HSE06 hybrid DFT predicts that a Ti3Ni4Sb4(110) slab [I-42m, no. 121] (outermost layer TiNi2Sb2, subsurface Ni, from the bulk band edges) has an electron affinity of 4.06 eV. r²SCAN with HSE06 band edges predicts that O on F's site in K2GeF6 [P-3m1] (in the growth that favours it most) has a formation energy with Fermi level in mid gap of 1.75 eV. r²SCAN with HSE06 band edges gives a Li substitutional on Sr in Sr3MgPtO6 [R-3c, no. 167] (in the growth regime where the defect forms most readily) (remark: further charges may be stable) a formation energy with Fermi level in mid gap of 0.28 eV. HSE06 hybrid DFT predicts that Al on the Y site in YAlF6 [Fm-3m, no. 225] (remark: further charges may be stable) has a transition level above valence band (+1/0) of 0.99 eV and a transition level below conduction band (+1/0) of 8.58 eV. HSE06 hybrid DFT predicts that the (10-14) surface of MgZnTeSe [R3m] (ending in Mg over TeSe, from the bulk band edges) has an ionization potential of 5.79 eV. r²SCAN+rVV10 with HSE06 band edges predicts that S on the Sb site in antimony thiophosphate [P-1, no. 2] (most favourable growth environment for this defect, position 2i, (x, y, z) = (0.14, 0.98, 0.34)) has a formation energy with Fermi level in mid gap of 0.56 eV. r²SCAN+rVV10 gives a C6H4AgN5(011) slab [P-1, no. 2] (outermost layer H, subsurface CH, CH, C and CN) a theoretical gap at face of 2.88 eV. r²SCAN+rVV10 predicts that MoTe3 [P2_1/c, no. 14] has a layer electron affinity of 4.68 eV, a layer thickness between outermost nuclei of 4.14 Å, a layer spacing in the crystal of 7.22 Å and a shortest contact between layers of 3.85 Å. HSE06 hybrid DFT predicts that a F substitutional on S in barium trisulfide [P-42_1m, no. 113] (4e site (0.18, 0.68, 0.48)) has a transition level above valence band (+1/0) of 0.32 eV, a transition level below conduction band (+1/0) of 2.16 eV, a transition level above valence band (0/-1) of 0.75 eV and a transition level below conduction band (0/-1) of 1.72 eV. HSE06 hybrid DFT gives Ge on Ga's site next to interstitial H in β-Ga2O3 [C2/m] a transition level above valence band (+2/0) of 3.76 eV and a transition level below conduction band (+2/0) of 0.42 eV. r²SCAN+rVV10 with HSE06 band edges predicts that a N interstitial in molybdenite (molybdenum disulphide) [P6_3/mmc, no. 194] has an emission width at 300 K (electron capture at charge 0) of 0.18 eV. r2SCAN meta-GGA gives a LiAuSb(311) slab [F-43m, no. 216] (outermost layer Au, subsurface Li) a work function of 3.72 eV. r²SCAN+rVV10 gives an Al2SbAs(100) slab [P-4m2, no. 115] (outermost layer AlAs, subsurface AlSb, from the bulk band edges) an electron affinity of 4.06 eV. r2SCAN meta-GGA predicts that a neutral O vacancy in triclinic CaSi2O5 (2i site at (0.07, 0.2, 0.39), O-rich conditions) has a defect formation energy of 5.94 eV. r²SCAN with HSE06 band edges predicts that a Ga substitutional on Ge in α-germanium(IV) nitride (6c site at fractional coordinates (0.09, 0.83, 0.3), chemical potentials from the compound's predicted decomposition products) (remark: further charges may be stable) has a formation energy with Fermi level at valence band top (charge 0) of 1.89 eV and a formation energy with Fermi level at valence band top (charge -1) of 2.86 eV. r²SCAN+rVV10 gives a random solid solution of HgxPd1−xSe (x = 0.733) [F-43m, no. 216] (remark: The cell didn't keep the structure that is given, since its atoms moved up to 1.4 Å from their sites and it was strained by 11%, so its values are those of a distorted form) a mixing energy of 28.3 meV/atom, an interaction parameter of 0.289 eV per shared site, a net spin moment of 0.00 μB/atom, a density of 8.32 g/cm³ and a volume above Vegard's law of -4.7 %.